Simulation summary

With r²SCAN with the gap of HSE06, with independent particles, we obtain for Ra5Ta4O15 (#164) a largest principal refractive index at 450 nm of 2.17.